TiPtS4 (P-3m1, no. 164), neutral S antisite on the Pt site, 36 atoms per supercell
functional: r2SCAN+rVV10
calculated energy separation between the highest filled and lowest empty states: 0.000 eV

CsMgAgSe2 (C2/m), neutral Ag vacancy, 30-atom cell
functional: revPBE0
calculated energy separation between the highest filled and lowest empty states: 2.166 eV
total spin magnetic moment of the cell: 1 μ_B
maximum local spin moment: 0.281 μ_B

BaV3O8 (P2_1/m, no. 11), Sr dopant on a Ba site, 1/4 substitution
functional: HSE06
calculated energy separation between the highest filled and lowest empty states: 2.783 eV
total spin magnetic moment of the cell: 4 μ_B
maximum local spin moment: 0.766 μ_B

Sr2HgO2Br2 (C2/m), neutral Sr vacancy, 28-atom cell
functional: DD-RSH-CAM
calculated energy separation between the highest filled and lowest empty states: 3.726 eV
total spin magnetic moment of the cell: 2 μ_B
maximum local spin moment: 0.885 μ_B

CsPS3 (Immm), neutral Cs vacancy, 40-atom cell
functional: HSE06
calculated energy separation between the highest filled and lowest empty states: 0.000 eV

Sn3Ge5Se2Te6 (Cm, no. 8), Sb dopant on a Te site (site 1 of 6), 1/18 substitution
functional: PBEsol
calculated energy separation between the highest filled and lowest empty states: 0.000 eV

Sn5Ge3Si4 (P1)
functional: r2SCAN
calculated energy separation between the highest filled and lowest empty states: 0.000 eV

LaAuBi (P6_3/mmc, no. 194), Pd dopant on an Au site, 1/12 substitution
functional: PBEsol
calculated energy separation between the highest filled and lowest empty states: 0.000 eV

RbInBiH (R3m, no. 160), Ge dopant on a Bi site, 1/8 substitution
functional: PBEsol
calculated energy separation between the highest filled and lowest empty states: 0.000 eV

NaSrBO3 (P2_1/c, no. 14), neutral B-site vacancy, 48 atoms per supercell
functional: HSEsol
calculated energy separation between the highest filled and lowest empty states: 2.203 eV
total spin magnetic moment of the cell: 3 μ_B
maximum local spin moment: 0.990 μ_B

W3MoS2Se4Te2 (P3m1), As substituting for Se (site 3 of 4), 1 in 12
functional: HSE06+D3(BJ)
calculated energy separation between the highest filled and lowest empty states: 0.000 eV

CdSnAsSb (Cc, no. 9), Zn dopant on a Cd site, 1/8 substitution
functional: PBEsol
calculated energy separation between the highest filled and lowest empty states: 0.020 eV

stannite Cu2CdSnS4 (I-42m)
functional: r2SCAN0
calculated energy separation between the highest filled and lowest empty states: 1.913 eV

CsKCd2Sb2 (P-3m1, no. 164), neutral Sb antisite on the Cd site, 24 atoms per supercell
functional: PBEsol
remark: doubtful: the moment doesn't fit the electron count, so bands are partly filled on this k-mesh
calculated energy separation between the highest filled and lowest empty states: 0.000 eV

Pb2SnSTe2 (P-3m1, no. 164), Se dopant on a S site, 1/4 substitution
functional: HISS+SOC
calculated energy separation between the highest filled and lowest empty states: 0.053 eV

Ga3AlAs4 (R3m, no. 160), neutral As-site vacancy (site 7 of 8), 48 atoms per supercell
functional: LDA
calculated energy separation between the highest filled and lowest empty states: 0.000 eV

trirutile-type MgBi2O6, W dopant on a Mg site, 1/4 substitution
functional: SCAN
calculated energy separation between the highest filled and lowest empty states: 0.000 eV

HgTe (P3221), Co substituting for Hg, 16.7% Co
functional: vdW-DF3-opt2
calculated energy separation between the highest filled and lowest empty states: 0.000 eV

Zn3N2 (Ia-3)
functional: PBEsol+D3
calculated energy separation between the highest filled and lowest empty states: 0.000 eV

SiGe (Amm2, no. 38), neutral Si-site vacancy (next to 3 Ge and 1 Si), biaxially strained by +1.5% in the (10-10) plane, cell of 32 atoms
functional: HSE06
calculated energy separation between the highest filled and lowest empty states: 0.000 eV

In5AlAs4Sb2 (P3m1, no. 156), neutral F at an interstitial site, 36 atoms per supercell
functional: HSE06
calculated energy separation between the highest filled and lowest empty states: 0.000 eV

Pb6SnTe7 (R-3), Cl substituting for Te (next to 5 Pb and 1 Sn), 1 in 14
functional: HSE06
calculated energy separation between the highest filled and lowest empty states: 0.000 eV

Ba2WO5 (Pnma, no. 62), Fe dopant on a W site, 1/4 substitution
functional: HSE06
calculated energy separation between the highest filled and lowest empty states: 1.680 eV
total spin magnetic moment of the cell: 4 μ_B
maximum local spin moment: 2.575 μ_B

CuGaTi2O6 (R3, no. 146), Pd dopant on a Cu site, 1/4 substitution
functional: HSEsol
calculated energy separation between the highest filled and lowest empty states: 1.464 eV
total spin magnetic moment of the cell: 1 μ_B
maximum local spin moment: 0.824 μ_B

Ba3Sc2Sb4 (C2/m, no. 12)
functional: MS0
calculated energy separation between the highest filled and lowest empty states: 0.176 eV

HfPt2S3Se3 (P3m1, no. 156), Bi dopant on a Se site (site 2 of 3), 1/12 substitution
functional: HSEsol
calculated energy separation between the highest filled and lowest empty states: 0.000 eV

Ba2P7Br (P21/m), neutral P vacancy (site 5 of 5), 40-atom cell
functional: DD-r2SCANH
calculated energy separation between the highest filled and lowest empty states: 1.209 eV
total spin magnetic moment of the cell: 1 μ_B
maximum local spin moment: 0.200 μ_B

In5Ga3As8 (R3, no. 146), Hg dopant on a Ga site, 1/6 substitution
functional: r2SCAN+SOC
calculated energy separation between the highest filled and lowest empty states: 0.000 eV

chalcopyrite AgAlS2, Sn dopant on an Ag site, 1/8 substitution
functional: DD-r2SCANH
calculated energy separation between the highest filled and lowest empty states: 0.000 eV

Ruddlesden–Popper Sr3Ti2O7 (I4/mmm), Hf substituting for Sr (9-fold site), 16.7% Hf
functional: WC
calculated energy separation between the highest filled and lowest empty states: 0.000 eV

In5GaAs5Sb (Cm, no. 8), Te dopant on an As site (site 1 of 5), 1/15 substitution
functional: r2SCAN
calculated energy separation between the highest filled and lowest empty states: 0.000 eV

Sn5Ge7 (P3m1, no. 156)
functional: HSE06
calculated energy separation between the highest filled and lowest empty states: 0.134 eV